[PBEsol ΔSCF on r2SCAN+rVV10 geometries] amorphous Al2O3 with 7.2 F per nm², surface Al atom (bonded to F and 2 O, and to Cl of the adsorbate; 1.0 Å below the adsorbate-free surface's top heavy atom) beside intact adsorbed TaCl5, coverage 0.90 per nm² (remark: its lab check passed, but had no case like this; one small patch, and a learned potential made the glass; the surface is metastable, as it has a lower form; a bond of the surface opens): ΔE_B(Al 2p3/2) relative to the substrate line = -0.30 eV